{"compound": "simple cubic silicon", "method": "RPBE", "D(E) averaged from about 0.4 eV below to about 0.4 eV above EF [states/eV per atom]": 0.471}
{"compound": "NbMoAl10", "space_group": "P312", "system": "Fe substituting for Al (site 4 of 5), 1 in 30", "method": "DFT-PBE", "D(E) averaged from about 0.4 eV below to about 0.4 eV above EF [states/eV per atom]": 0.421, "spin polarization near EF [%]": -1.39, "total spin magnetic moment of the cell [Bohr magnetons]": 3.357, "maximum site-projected spin moment [Bohr magnetons]": 2.533}
{"compound": "Ge4Si4TaW3", "space_group": "Cm", "method": "DFT-PBEsol", "D(E) averaged from about 0.4 eV below to about 0.4 eV above EF [states/eV per atom]": 0.242, "energy of mixing ΔE_mix (reference states: WGeSi and TaGeSi, both in space group Cm) [meV atom⁻¹]": -8.041}
{"compound": "orthorhombic Ba2Cu3O7Y", "system": "Cl_O (site 3 of 4), doped with 7.14% chlorine", "method": "WC", "remark": "doubtful", "D(E) averaged from about 0.4 eV below to about 0.4 eV above EF [states/eV per atom]": 0.346}
{"compound": "Al4CoNiRu2", "space_group": "R-3m", "method": "PW91", "D(E) averaged from about 0.4 eV below to about 0.4 eV above EF [states/eV per atom]": 0.237}
{"compound": "ordered Ta0.25Nb0.75N", "space_group": "P-6m2", "system": "neutral V_Nb (site 2 of 2), calculated in a cell of 32 atoms", "method": "DFT-PBE", "D(E) averaged from about 0.4 eV below to about 0.4 eV above EF [states/eV per atom]": 0.285}
{"compound": "1T-TiS2", "space_group": "P-3m1", "system": "under +1.5% of biaxial strain in the (0001) plane", "method": "DFT (LDA)", "D(E) averaged from about 0.4 eV below to about 0.4 eV above EF [states/eV per atom]": 0.229}
{"compound": "S2Se2TaW", "space_group": "P3m1", "method": "DFT-PBE", "D(E) averaged from about 0.4 eV below to about 0.4 eV above EF [states/eV per atom]": 0.350}
{"compound": "ordered Hf0.5Zr0.5H2", "space_group": "C2/m", "system": "neutral V_Zr, calculated in a cell of 24 atoms", "method": "DFT-PBE", "D(E) averaged from about 0.4 eV below to about 0.4 eV above EF [states/eV per atom]": 0.227}
{"compound": "C2TaZr", "space_group": "P4/mmm", "system": "-1.6% biaxial strain in the (001) plane", "method": "DFT-PBE", "remark": "doubtful", "D(E) averaged from about 0.4 eV below to about 0.4 eV above EF [states/eV per atom]": 0.252}
{"compound": "AsBGaP", "space_group": "R3m", "system": "neutral P_i, calculated in a cell of 28 atoms", "method": "DFT-PBEsol", "D(E) averaged from about 0.4 eV below to about 0.4 eV above EF [states/eV per atom]": 0.148}
{"compound": "ordered Sn0.5Ge0.5", "space_group": "P3m1", "system": "neutral Cu_i, calculated in a cell of 24 atoms", "method": "DFT (LDA)", "D(E) averaged from about 0.4 eV below to about 0.4 eV above EF [states/eV per atom]": 0.127}
{"compound": "ordered ZrS0.5Se0.5Te", "space_group": "P3m1", "system": "As_Te (site 1 of 2), on 1 of 8 sublattice sites", "method": "DFT (LDA)", "D(E) averaged from about 0.4 eV below to about 0.4 eV above EF [states/eV per atom]": 0.426}
{"compound": "ordered NbS1.5Se0.5", "space_group": "P-6m2", "method": "PBE+D3(BJ)", "remark": "doubtful", "D(E) averaged from about 0.4 eV below to about 0.4 eV above EF [states/eV per atom]": 0.698}
{"compound": "CMoN2Nb2", "space_group": "P-6m2", "method": "WC", "D(E) averaged from about 0.4 eV below to about 0.4 eV above EF [states/eV per atom]": 0.306}
{"compound": "CuSc", "space_group": "R-3m", "method": "DFT-PBE", "D(E) averaged from about 0.4 eV below to about 0.4 eV above EF [states/eV per atom]": 0.835, "ħω_p (directional average) [eV]": 5.096, "intraband plasma frequency ωp (E ∥ ab) [eV]": 5.086, "intraband plasma frequency ωp (E ∥ c) [eV]": 5.115, "directionally averaged resistivity–mean free path product [10⁻¹⁶ Ω m²]": 9.771, "basal-plane resistivity scaling figure of merit (ρ0λ) [10⁻¹⁶ Ω m²]": 9.813}
{"compound": "Al2CuMg", "space_group": "Cmcm", "system": "neutral Al_i, calculated in a cell of 32 atoms", "method": "WC", "D(E) averaged from about 0.4 eV below to about 0.4 eV above EF [states/eV per atom]": 0.260}
{"compound": "Al6TaTi", "space_group": "Cmmm", "method": "DFT (LDA)", "D(E) averaged from about 0.4 eV below to about 0.4 eV above EF [states/eV per atom]": 0.324}
{"compound": "MnFe2Co4Ni5", "space_group": "Pmmm", "method": "DFT-PBEsol", "D(E) averaged from about 0.4 eV below to about 0.4 eV above EF [states/eV per atom]": 1.042, "spin polarization near EF [%]": -15.83, "maximum site-projected spin moment [Bohr magnetons]": 2.688}
{"compound": "ordered TaSe1.25S0.75", "system": "two-dimensional crystal", "method": "DFT-PBEsol", "D(E) averaged from about 0.4 eV below to about 0.4 eV above EF [states/eV per atom]": 0.581}
{"compound": "Fe2MnNi6Pd3", "space_group": "Pm", "system": "neutral Fe_Pd (next to 2 Fe, 2 Mn, 6 Ni and 2 Pd), calculated in a cell of 24 atoms", "method": "DFT-PBEsol", "D(E) averaged from about 0.4 eV below to about 0.4 eV above EF [states/eV per atom]": 0.803, "spin polarization near EF [%]": -40.66, "total spin magnetic moment of the cell [Bohr magnetons]": 30.65, "maximum site-projected spin moment [Bohr magnetons]": 3.375}
{"compound": "Al3Cu", "space_group": "P-3m1", "system": "Ge_Al (next to 9 Al and 3 Cu), on 1 of 27 sublattice sites", "method": "DFT-PBEsol", "D(E) averaged from about 0.4 eV below to about 0.4 eV above EF [states/eV per atom]": 0.320}
{"compound": "A15 Mo3Si", "space_group": "Pm-3n", "system": "neutral Mo-on-Si antisite, 32-atom cell", "method": "DFT-PBE", "D(E) averaged from about 0.4 eV below to about 0.4 eV above EF [states/eV per atom]": 0.594}
{"compound": "silicon carbide", "space_group": "Pmma", "system": "Al_Si (next to 4 C), on 1 of 16 sublattice sites", "method": "GFN1-xTB (tight binding)", "D(E) averaged from about 0.4 eV below to about 0.4 eV above EF [states/eV per atom]": 0.083}
{"compound": "Co2Ga2Mn3N2Zn", "space_group": "Fmmm", "method": "DFT-PBEsol", "D(E) averaged from about 0.4 eV below to about 0.4 eV above EF [states/eV per atom]": 0.836, "spin polarization near EF [%]": 18.05, "maximum site-projected spin moment [Bohr magnetons]": 1.933}
{"compound": "Ag3Zn7", "space_group": "P3m1", "system": "Sn_Zn (site 6 of 7), doped with 14.3% tin", "method": "DFT-PBE", "remark": "doubtful", "D(E) averaged from about 0.4 eV below to about 0.4 eV above EF [states/eV per atom]": 0.275}
{"compound": "W2MoGe2Si4", "space_group": "Cm", "system": "Ga substituting for Ge (next to 1 Mo, 5 Si and 4 W), 1 in 6", "method": "WC", "D(E) averaged from about 0.4 eV below to about 0.4 eV above EF [states/eV per atom]": 0.194}
{"compound": "Hf2ZrTiN4", "space_group": "I4/mmm", "method": "DFT-PBEsol", "D(E) averaged from about 0.4 eV below to about 0.4 eV above EF [states/eV per atom]": 0.369}
{"compound": "rock-salt TaC", "space_group": "Fm-3m", "system": "B substituting for C, 1 in 16", "method": "DFT-PBEsol", "D(E) averaged from about 0.4 eV below to about 0.4 eV above EF [states/eV per atom]": 0.317}
{"compound": "delta-Al3Ni2", "space_group": "P-3m1", "system": "Ga_Al (11-fold site), on 1 of 18 sublattice sites", "method": "DFT (LDA)", "D(E) averaged from about 0.4 eV below to about 0.4 eV above EF [states/eV per atom]": 0.293}
{"compound": "tricobalt tetrasulfide", "space_group": "I4_1/amd", "system": "neutral O_i, calculated in a cell of 28 atoms", "method": "DFT (r2SCAN)", "D(E) averaged from about 0.4 eV below to about 0.4 eV above EF [states/eV per atom]": 0.530}
{"compound": "C3GeSi4", "space_group": "Cm", "system": "As_C (site 2 of 3), doped with 16.7% arsenic", "method": "DFT-PBE", "D(E) averaged from about 0.4 eV below to about 0.4 eV above EF [states/eV per atom]": 0.119}